Calculated properties

When Si substituting for Ga (4-fold site) in La2Au4AgGa3 (space group C222) (1 in 9) is calculated with DFT-HSE06, the density of states N(E) averaged over approximately E_F ± 0.4 eV is 0.427 states/eV per atom.
When C substituting for N (site 5 of 8) in WMo2CrN4 (space group P3m1) (4.17% C) is calculated with DFT-PBEsol (remark: doubtful: the average over energy may be far from the value at the Fermi level itself, and can even change the other way), the density of states N(E) averaged over approximately E_F ± 0.4 eV is 0.470 states/eV per atom.
When a neutral In-on-Sc antisite defect (InSc) in Sc₂HfInC (space group P4/mmm) (30-atom cell) is calculated with DFT-r2SCAN, the density of states N(E) averaged over approximately E_F ± 0.4 eV is 0.392 states/eV per atom.
We ran DFT-PBEsol on La₂Cu₃CdSn₄ (space group P4̄m2) (remark: doubtful) and found that its density of states N(E) averaged over approximately E_F ± 0.4 eV is 0.306 states/eV per atom.
When a Pb substitutional on Ta (PbTa) in hexagonal tantalum heminitride (space group P3̄1m) (1 in 18) is calculated with r2SCAN+SOC, the density of states N(E) averaged over approximately E_F ± 0.4 eV is 0.356 states/eV per atom.
When Sn substituting for Sb in BaLaSb (space group I4/mmm) (1 in 10) is calculated with r2SCAN+SOC, the density of states N(E) averaged over approximately E_F ± 0.4 eV is 0.999 states/eV per atom.
When Sc₆Sn₂O (space group P3̄m1) is calculated with DFT-HSE06, the density of states N(E) averaged over approximately E_F ± 0.4 eV is 0.802 states/eV per atom.
We ran TM on Ti₂MoCo₂IrSi₃ (space group Pm) and found that its density of states N(E) averaged over approximately E_F ± 0.4 eV is 0.736 states/eV per atom.
When a Ti substitutional on Y (TiY) in MgY₂Sn₉ (space group P4/mmm) (1 in 4) is calculated with DFT-r2SCAN, the density of states N(E) averaged over approximately E_F ± 0.4 eV is 0.492 states/eV per atom.
We ran MGGAC on a neutral Ti-on-Ga antisite defect (TiGa) in TiGaAl (space group I4₁/amd) (24-atom cell) and found that its density of states N(E) averaged over approximately E_F ± 0.4 eV is 0.468 states/eV per atom.
When TiNb₅Mo₆ (space group Immm) is calculated with HISS, the density of states N(E) averaged over approximately E_F ± 0.4 eV is 0.765 states/eV per atom.
When a neutral vacant Pd site (VPd) (next to 4 Ag and 8 Pd) in Pd₆NiAg (space group P4/mmm) (32-atom cell) is calculated with DFT-HSE06 (remark: doubtful: the cells may be in different spin or electronic states, so their differences needn't come from the stated change), the density of states N(E) averaged over approximately E_F ± 0.4 eV is 0.438 states/eV per atom, the electron spin polarization in an energy window around E_F is -46.32 %, the total spin moment per cell is 12.42 μ_B and the maximum local spin moment is 1.544 μ_B.